Simulation summary

Sr9Bi2Te6 [Cmc21]; HSE06; calculated minimum direct band gap 1.13 eV; calculated energy gap including spin-orbit interaction 0.90 eV
cesium copper hafnium selenide CsCuHfSe₃ [Cmcm]; HSE06; mean atomic volume 27 Å³/atom
Ni₉Si₂As [P3̄m1]; r²SCAN; mean atomic volume 11 Å³/atom
MgSnF6 [R-3]; r²SCAN; effective hole mass mh* along the direction of smallest mass 10.35 m₀; largest principal effective mass of holes 13.14 m₀; depth of the highest opposite-spin valence state below the valence band maximum 0.00 eV; splitting between the top two valence bands at the VBM 0.04 eV
titanium niobium sulfide TiNb₄S₄ [Cm]; r²SCAN; mean atomic volume 17 Å³/atom
Si₁₄B₄C₁₇ [R3m]; HSE06; mean atomic volume 10 Å³/atom
Na₄P₂Se₆ [P2₁/c]; r2SCAN+rVV10; mean atomic volume 26 Å³/atom
tetragonal SrSnO₃; r²SCAN; calculated density 6.38 g/cm³; energy of cohesion 5.19 eV atom⁻¹ [measured: SrSnO3 (perovskite, Pnma): density = 6.434 g/cm³ (from unit-cell volume)]
tungsten nitride W₇N₈ [Cmmm]; r²SCAN; calculated density 13.48 g/cm³; energy above the convex hull of competing phases 113 meV per atom; energy of cohesion 6.67 eV atom⁻¹; N(EF) 0.20 per eV per atom
MgHgTe2 [R3m], Te vacancy; the study of a defect in DD-RSH-CAM (with r2SCAN+rVV10's lattice and size correction); depth of the deepest anion vacancy level from the nearest band edge (DD-RSH-CAM) 0.53 eV; donor level below the CBM (DD-RSH-CAM) 0.53 eV
zinc-blende BeS [F4̄3m]; HSE06+D3; calculated minimum direct band gap 6.85 eV; calculated density 2.47 g/cm³; energy above the convex hull of competing phases -1215 meV per atom [measured: density = 2.36 g/cm³ (ZnS type)]
Cs₂PdSi₅Se₄S₈ [I4/mcm]; r²SCAN; bulk modulus 12 GPa
AuPS [Pnma]; r²SCAN; formation energy from the elements -0.2 eV atom⁻¹
intermetallic IrGa(001) [C2/m]; r²SCAN; surface energy 1.5 J m-2
CsRbLiGaAs₂(100) [Pbcm]; r2SCAN+rVV10 (remark: about 0.4 eV more on a face of like energy); semilocal EA 0.12 eV; E_vac − E_VBM (semilocal DFT) 1.21 eV
SrNb2Se4 [P212121]; r2SCAN+rVV10; calculated density 5.88 g/cm³; energy above the convex hull of competing phases 23 meV per atom; energy of cohesion 5.16 eV atom⁻¹